DFT results

monoclinic ZrO$_{2}$ in No. 14, Sr$_{\mathrm{Zr}}$-Si$_{\mathrm{Zr}}$ complex, charge -1, spin 1/2, about C1 symmetry, nucleus: Zr with 7 O at 2.07 to 2.28 Å, 2.17 Å from the atom with the most spin | HSE06 hybrid DFT (remark: this charge is never the stable one; the isotropic part is numerically unsure by about 3 MHz; the isotropic part lacks core polarization) | a$_{iso}$(⁹¹Zr): 6.92 MHz